First-principles data

With rev-vdW-DF2 on r2SCAN+rVV10 geometries, we obtain for a single Ca atom on free-standing graphene with an O-doped divacancy (4 rim C atoms replaced by O) (remark: not checked against measurements) a trans-sheet penetration energy barrier measured from the as-landed position of 1.66 eV.
Calculations on the nearest metal to an H on metal at an O vacancy holding one H (charge +1) in amorphous In-Ga-Zn oxide (In:Ga:Zn = 2:1:1) with r2SCAN ΔSCF (remark: not checked against measurements; a learned potential made the glass; without the cell's charged background, about 0.2 eV higher per unit of positive charge) yield a mean shift in Ga 2p core-electron binding energy (ΔCEBE) across 7 sites where the atom is gallium, measured from that element's average in the defect-free film of 0.29 eV, a lower end of the range of Ga 2p binding-energy shifts ΔEb at 7 Ga sites (zero at the Ga mean of the film without defects) of -0.08 eV and a shift in Ga 2p core-electron binding energy (ΔCEBE) from the Ga average of the film without defects, maximum of 7 gallium sites of 0.60 eV.